Calculated properties

* 5-atom Cu cluster on α-cristobalite SiO2(101) at 4.9 F nm⁻², most stable structure located, not reacted with the substrate: r²SCAN+rVV10 (remark: this method missed its lab check) Eb = [n E_adatom/slab − E_cluster/slab − (n − 1) E_slab]/n 1.79 eV, energy cost of splitting off one atom as an isolated adatom 2.21 eV, formation energy per metal atom (reference: bulk metal) 2.12 eV, cohesive energy per atom of the adsorbed cluster, including its bonding to the surface, vs. free atoms (positive = bound) 2.02 eV, fragmentation energy into adsorbed clusters of 3 and 2 atoms 2.41 eV
* 5-atom Cu nanocluster on Ru(0001) with O occupying 25% of the hcp hollows in a (2×2) superstructure, most stable structure located, not reacted with the substrate: r²SCAN+rVV10 (remark: this method missed its lab check; rests on an intact structure that is metastable against reacting with the surface; the slab's magnetism may be an artefact) Eb = [n E_adatom/slab − E_cluster/slab − (n − 1) E_slab]/n 0.41 eV, energy cost of splitting off one atom as an isolated adatom 0.44 eV, formation energy per metal atom (reference: bulk metal) 0.57 eV, cohesive energy per atom of the adsorbed cluster, including its bonding to the surface, vs. free atoms (positive = bound) 3.57 eV, fragmentation energy into adsorbed clusters of 3 and 2 atoms 0.53 eV
* a 6-atom Al cluster on bare θ-TaN(0001), ending in Ta, lowest form found, unreacted with the surface: PBEsol (remark: the same calculation in r2SCAN+rVV10 missed its lab check) Eb = [n E_adatom/slab − E_cluster/slab − (n − 1) E_slab]/n 0.64 eV, formation energy per metal atom (reference: bulk metal) -0.91 eV, cohesive energy per atom of the adsorbed cluster, including its bonding to the surface, vs. free atoms (positive = bound) 4.72 eV, fragmentation energy into adsorbed clusters of 3 and 3 atoms 1.40 eV
* a 4-atom Rh cluster on bare GaN(10-10), lowest form found, unreacted with the surface: r²SCAN+rVV10 (remark: this method missed its lab check; a larger cell may hold a lower, longer shape) Eb = [n E_adatom/slab − E_cluster/slab − (n − 1) E_slab]/n 0.88 eV, energy cost of splitting off one atom as an isolated adatom 1.16 eV, formation energy per metal atom (reference: bulk metal) 1.77 eV, cohesive energy per atom of the adsorbed cluster, including its bonding to the surface, vs. free atoms (positive = bound) 4.02 eV, fragmentation energy into adsorbed clusters of 2 and 2 atoms 0.74 eV
* 4-atom titanium nucleus on the surface of monolayer MoS2, most stable structure located, not reacted with the substrate: HSE06+D3(BJ)//r²SCAN+rVV10 (remark: the same calculation in r2SCAN+rVV10 missed its lab check; rests on an intact structure that is metastable against reacting with the surface) Eb = [n E_adatom/slab − E_cluster/slab − (n − 1) E_slab]/n 0.90 eV, cohesive energy per atom of the adsorbed cluster, including its bonding to the surface, vs. free atoms (positive = bound) 3.31 eV, fragmentation energy into adsorbed clusters of 2 and 2 atoms 1.85 eV
* Rh_4 cluster on hydroxylated α-Al2O3(0001) with 15.3 bridging OH groups per nm², most stable structure located, not reacted with the substrate: PBEsol (remark: the same calculation in r2SCAN+rVV10 missed its lab check) Eb = [n E_adatom/slab − E_cluster/slab − (n − 1) E_slab]/n 2.01 eV, energy cost of splitting off one atom as an isolated adatom 3.03 eV, formation energy per metal atom (reference: bulk metal) 3.12 eV, cohesive energy per atom of the adsorbed cluster, including its bonding to the surface, vs. free atoms (positive = bound) 3.55 eV, fragmentation energy into adsorbed clusters of 2 and 2 atoms 3.88 eV
* a 5-atom Cu cluster on TiN(111), with a full layer of F in the places of the next N, lowest form found, unreacted with the surface: r²SCAN+rVV10 (remark: this method missed its lab check; an idealized termination) Eb = [n E_adatom/slab − E_cluster/slab − (n − 1) E_slab]/n 1.84 eV, energy cost of splitting off one atom as an isolated adatom 2.50 eV, formation energy per metal atom (reference: bulk metal) 2.08 eV, cohesive energy per atom of the adsorbed cluster, including its bonding to the surface, vs. free atoms (positive = bound) 2.05 eV, fragmentation energy into adsorbed clusters of 3 and 2 atoms 2.43 eV
* 5-atom Sb cluster on a single sheet of h-BN, most stable structure located, not reacted with the substrate: PBEsol (remark: the same calculation in r2SCAN+rVV10 missed its lab check; a cluster changed between flat and heaped in this method) Eb = [n E_adatom/slab − E_cluster/slab − (n − 1) E_slab]/n 2.44 eV, energy cost of splitting off one atom as an isolated adatom 1.77 eV, cohesive energy per atom of the adsorbed cluster, including its bonding to the surface, vs. free atoms (positive = bound) 2.49 eV, fragmentation energy into adsorbed clusters of 3 and 2 atoms 2.57 eV
* 5-atom aluminum cluster on the (111) surface of copper, most stable structure located, not reacted with the substrate: r²SCAN+rVV10 (remark: this method missed its lab check; a larger cell may hold a lower, longer shape) Eb = [n E_adatom/slab − E_cluster/slab − (n − 1) E_slab]/n 0.45 eV, energy cost of splitting off one atom as an isolated adatom 0.91 eV, formation energy per metal atom (reference: bulk metal) -0.04 eV, cohesive energy per atom of the adsorbed cluster, including its bonding to the surface, vs. free atoms (positive = bound) 3.78 eV, fragmentation energy into adsorbed clusters of 3 and 2 atoms 1.12 eV
* 4-atom Cu nanocluster on the Si(100)-(2×1) surface whose dimer atoms are each terminated by one H, most stable structure located, not reacted with the substrate: HSE06+D3(BJ)//r²SCAN+rVV10 (remark: the same calculation in r2SCAN+rVV10 missed its lab check; an atom lies within the surface; includes the cost of raising sunken adatoms to the surface; rests on an intact structure that is metastable against reacting with the surface; the flat form isn't level) Eb = [n E_adatom/slab − E_cluster/slab − (n − 1) E_slab]/n 0.57 eV
* 4-atom bismuth nucleus on the surface of monolayer WSe2, most stable structure located, not reacted with the substrate: HSE06+D3(BJ)//r²SCAN+rVV10 (remark: the same calculation in r2SCAN+rVV10 missed its lab check) Eb = [n E_adatom/slab − E_cluster/slab − (n − 1) E_slab]/n 1.86 eV, cohesive energy per atom of the adsorbed cluster, including its bonding to the surface, vs. free atoms (positive = bound) 2.41 eV, fragmentation energy into adsorbed clusters of 2 and 2 atoms 3.22 eV